DFT results

## the transition state of the gas-phase ligand exchange SiHCl3 + BH3 → SiH2Cl2 + BH2Cl, singlet path
ωB97X-D3(BJ) results
length of the developing boron–chlorine bond: 1.95 angstrom
Mayer bond order of the forming B-Cl bond: 0.73

## BCl<sub>3</sub> + H<sub>2</sub>O<sub>2</sub> → BCl<sub>2</sub>OOH + HCl protolysis transition state in the gas phase, singlet PES
ωB97X-D3(BJ) results
length of the breaking B–Cl bond: 2.18 angstrom
Mayer bond order of the breaking B–Cl bond: 0.67
length of the breaking H–O bond: 1.29 angstrom
Mayer bond order of the breaking H–O bond: 0.34
length of the developing boron–oxygen bond: 1.50 angstrom
Mayer bond order of the forming B-O bond: 0.99

## an intermediate of the gas-phase ligand exchange BCl3 + Al(N(CH3)2)3 → BCl2N(CH3)2 + Al(N(CH3)2)2Cl, singlet, with both the old and the new bonds
ωB97X-D3(BJ) results
B–Cl separation for the bond that undergoes scission in the reaction: 2.02 angstrom
MBO(B–Cl) for the bond broken during the reaction: 0.74
Al–N separation for the bond that undergoes scission in the reaction: 1.99 angstrom
MBO(Al–N) for the bond broken during the reaction: 0.65
B–N separation for the bond created by the reaction: 1.56 angstrom
Mayer bond order for the boron–nitrogen bond established in the course of the reaction: 0.91

## gaseous BClI, name: chloroiodoboron
ωB97X-D3(BJ) results
B–Cl distance: 1.714 angstrom
B–I distance: 2.094 angstrom
Cl–B–I valence angle: 126 degrees

## intermediate in the gas-phase formation of NbHCl<sub>4</sub> and BH<sub>2</sub>Cl from NbCl<sub>5</sub> and BH<sub>3</sub> via ligand exchange, singlet state, after bond formation but before bond cleavage
ωB97X-D3(BJ) results
B–Cl separation for the bond created by the reaction: 1.93 angstrom
Mayer bond order for the boron–chlorine bond established in the course of the reaction: 0.73

## gaseous BCl2(NMe2)⁺, doublet, cation of: dichloro(dimethylamino)borane
ωB97X-D3(BJ) results
boron–chlorine distance (centre to ligand): 1.709 angstrom
B–N distance: 1.519 angstrom
Cl–B–Cl angle: 126 degrees
Cl–B–N valence angle: 117 degrees

## gaseous BCl(NH3)⁺, doublet, cation of: amminechloroboron
ωB97X-D3(BJ) results
B–Cl distance: 1.671 angstrom
B–N distance: 1.557 angstrom
Cl–B–N valence angle: 121 degrees

## gaseous BCl(OiPr), name: chloro(isopropoxo)boron
ωB97X-D3(BJ) results
B–Cl distance: 1.754 angstrom
B–O distance: 1.325 angstrom
Cl–B–O valence angle: 122 degrees

## initial complex formed between BCl<sub>3</sub> and CH<sub>3</sub>OH in the gas phase before protolytic cleavage to BCl<sub>2</sub>OCH<sub>3</sub> and HCl, spin multiplicity 1
ωB97X-D3(BJ) results
B–Cl separation for the bond that undergoes scission in the reaction: 1.82 angstrom
MBO(B–Cl) for the bond broken during the reaction: 1.19
H–O separation for the bond that undergoes scission in the reaction: 0.97 angstrom
MBO(H–O) for the bond broken during the reaction: 0.91
B–O separation for the bond created by the reaction: 1.62 angstrom
Mayer bond order for the boron–oxygen bond established in the course of the reaction: 0.69